First-principles data

Q: What does r2SCAN give for Zn5AgCu4 [P4/mmm, No. 123]?
A: The elastic constant (C11) is 142 GPa, the elastic constant (C12) is 119 GPa, the elastic constant (C13) is 123 GPa, the elastic constant (C33) is 136 GPa, the elastic constant (C44) is 86.4 GPa and the elastic constant (C66) is 85.8 GPa.

Task: estimate the r2SCAN result for WTiPbO6 [P-31c, No. 163].
Answer: mean Bader basin volume (Pb) 21.6 Å³, mean Bader basin volume (Ti) 6.8 Å³, mean Bader basin volume (W) 8.7 Å³ and mean Bader basin volume (O) 14.5 Å³

Task: estimate the r2SCAN result for ordered PdSn0.5Ge0.5 [Pmc21, No. 26].
Answer: nearest neighbours (Pd–Ge) 2.48 Å and nearest neighbours (Pd–Sn) 2.65 Å

Task: estimate the r2SCAN result for HfAuN [I4/mmm, No. 139].
Answer: mean Bader charge (Au) -0.60 e, mean Bader charge (Hf) 2.33 e and mean Bader charge (N) -1.73 e

Task: estimate the r²SCAN+rVV10 result for Ba3SbP [P21/c, No. 14].
Answer: mean Bader charge (Ba) 1.25 e, mean Bader charge (Sb) -1.86 e and mean Bader charge (P) -1.90 e

Task: estimate the r2SCAN result for Au3Pd4Y2 [C2/m, No. 12].
Answer: states at Fermi level with spin-orbit coupling 0.35 per eV per atom

Q: What does r2SCAN give for SnMgSc6 [P4/mmm, No. 123]?
A: The reflectance (450 nm) is 41 %, the reflectance (550 nm) is 47 %, the reflectance (633 nm) is 53 % and the reflectance (650 nm) is 54 %.

Task: estimate the r2SCAN result for InPt2SrSi [P4/nmm, No. 129].
Answer: width of hyperbolic range 0.00 eV and mean interband ε2 from 800 to 2500 nm 35